First-principles data

[r2SCAN] B1 Cu2 In1 Se4 in I-4, temperature: 300: c-axis lattice thermal conductivity at 300 K from the Boltzmann transport equation with r2SCAN = 3.30 W m-1 K-1